Simulation summary

* MgCuP(110) slab (space group F-43m), 8.2 Å film: N12-SX (remark: doubtful: it includes the strain energy of another functional's geometry) surface energy σ 0.79 J/m2
* Ru5Ni3(11-20) slab (space group P3m1), 6.6 Å film: SevenNet-l3i5 (machine-learned potential) surface energy σ 2.60 J/m2
* Nb2CN(11-20) slab (space group P3m1), 6.2 Å film: HSE06 (remark: doubtful: it includes the strain energy of another functional's geometry) surface energy σ 2.66 J/m2
* AgAl3(100) slab (space group P4/nmm), 10.1 Å film: EAM (force field) surface energy σ 1.08 J/m2
* LaNiSiN(100) slab (space group P4/nmm), 5.7 Å film: LDA (remark: doubtful: it includes the strain energy of another functional's geometry) surface energy σ 1.82 J/m2
* CsNa5Bi2(11-20) slab (space group P3m1), 10.9 Å film: SevenNet-l3i5 (machine-learned potential) surface energy σ 0.21 J/m2
* HgZn2S3 (space group R3m), (11-20) surface, 5.8 Å film: GGA-PBEsol surface energy σ 0.37 J/m2
* Ge2Si5C(010) slab (space group Cm), 5.5 Å film: GGA-PBEsol (remark: doubtful: the cells may differ in a second way, such as a distortion that only some of them made, so their differences needn't come from the stated change) surface energy σ 1.07 J/m2
* YScGa(100) slab (space group P4/nmm), 8.5 Å film: HSEsol (remark: doubtful: it includes the strain energy of another functional's geometry) surface energy σ 1.31 J/m2
* NiSn2 (space group Pnma), (100) surface, 10.1 Å film: r²SCAN surface energy σ 0.84 J/m2
* MgNiSi(010) slab (space group Pnma), 7.9 Å film: r²SCAN+rVV10 surface energy σ 1.70 J/m2
* TiNiAl6(010) slab (space group C2/m), 5.9 Å film: r²SCAN (remark: doubtful: it includes the strain energy of another functional's geometry) surface energy σ 1.49 J/m2